Calculated properties

Compound & Functional & Remark & Overlayer-to-subsurface energy difference per atom, E$_{sub}$ − E$_{surf}$, for the first ML capped by one substrate layer [eV] \\
\hline
pseudomorphic Ti/Ta(110) & DFT-PBEsol & the same calculation in r2SCAN+rVV10 missed its lab check on wetting; a layer relaxed to another structure in this method & 0.36 \\